{"compound": "Br2CdCl2Rb2", "space_group": "I4/mmm, No. 139", "method": "WC", "K0 [GPa]": 18}
{"compound": "germanium(IV) fluoride (GeF4)", "space_group": "I-43m, No. 217", "system": "at 2 GPa", "method": "HSE06+D3", "remark": "without LO-TO splitting", "highest phonon wavenumber at q = 0 (without LO–TO splitting) [cm-1]": 762}
{"compound": "S3Se3Sn2Zr", "space_group": "P3m1, No. 156", "system": "+0.75% uniaxial strain along [11-20]", "method": "r²SCAN+D3(BJ)", "lowest optical-branch frequency at the BZ center (negative for an imaginary mode) [cm-1]": 20.48}
{"compound": "strontium calcium indium arsenide SrCa2In2As4", "space_group": "C2/m, No. 12", "method": "r²SCAN", "maximum zone-centre phonon frequency ω_max of the modelled cell [cm-1]": 225.1, "excess enthalpy over a mechanical mixture of C2/m Sr3In2As4 and C2/m Ca3In2As4 [meV per atom]": 5.610}